{"formula": "Nb3Mo9Al4", "sg": "P-4m2", "case": "neutral Mo vacancy (site 3 of 3), 32-atom cell", "xc": "vdW-DF2", "DOS within ~0.4 eV of EF [states/eV per atom]": 0.715}